Computed values

When PbHSeBr (P6_3mc) is calculated with r2SCAN meta-GGA, the bulk elastic modulus is 15 GPa.
We ran SevenNet-0 (machine-learned potential) on Sr2ZrSnO6 (C2/m) (on the lattice of Sr2ZrTiO6) and found that its bulk elastic modulus is 182 GPa.
We ran PET-OMat-S (machine-learned potential) on ScIn3C3 (P6_3/mmc) and found that its bulk elastic modulus is 106 GPa.
We ran EAM (force field) on Co4Pt3 (I4/mmm) (remark: doubtful: the cell is unstable against strain in DFT) and found that its bulk elastic modulus is 208 GPa.
When In4NPSb2 (R3m) is calculated with PET-MAD-S 1.6 (machine-learned potential), the bulk elastic modulus is 55 GPa.
We ran DFT (PBEsol) on Sr2ScAuO6 (Fm-3m) and found that its bulk elastic modulus is 156 GPa.
We ran MACE-MPA-0 (machine-learned potential) on Lu2Fe17 (R-3m) and found that its bulk elastic modulus is 116 GPa.
When Ag2MgCl2Br2 (Cmmm) is calculated with r2SCAN meta-GGA, the bulk elastic modulus is 33 GPa.
We ran MACE-MPA-0 (machine-learned potential) on Cs3FeO4 (I4/mmm) and found that its bulk elastic modulus is 26 GPa.
We ran PET-OMat-S (machine-learned potential) on Zr8Ir5RhPd2 (Cm) and found that its bulk elastic modulus is 163 GPa.
When ordered Cd0.75Mg0.25Se (R3m) is calculated with HSE06 hybrid DFT, the bulk elastic modulus is 50 GPa.
When Hf3Ni (Cmcm) is calculated with PET-OMat-S (machine-learned potential), the bulk elastic modulus is 115 GPa.